ZrGeO4 (I41/a) by HSE06 → computed lowest direct bandgap 5.93 eV